[r2SCAN meta-GGA] Ti8Ta2Rh (space group #12): average atomic basin volume of titanium from Bader analysis = 13.4 Å^3, average atomic basin volume of tantalum from Bader analysis = 25.6 Å^3, average atomic basin volume of rhodium from Bader analysis = 27.4 Å^3
[r²SCAN+rVV10] alpha-PbSnF4 (space group P4/nmm): hole effective mass in the ab plane = 1.9 m_0, m*_h,∥c = 18 m_0
[r²SCAN+U] CoCr3P6Te2O24 (space group P1): Te 5s orbital occupancy per atom = 1.7, centroid of the occupied Te 5s PDOS (E_VBM = 0) = -10.30 eV, Te 5p orbital occupancy per atom = 2.0, centroid of the occupied Te 5p PDOS (E_VBM = 0) = -5.03 eV, O 2p orbital occupancy per atom = 5.0, centroid of the occupied O 2p PDOS (E_VBM = 0) = -3.93 eV
[r²SCAN+rVV10] RbGaAl2Cl8 (space group #148): calculated smallest direct gap = 4.82 eV